First-principles data

| compound | space group | functional | net magnetic moment [μB per atom] |
|---|---|---|---|
| Cs2SnGeBi2 | P3m1, No. 156 | GGA-PBE | 0.0 |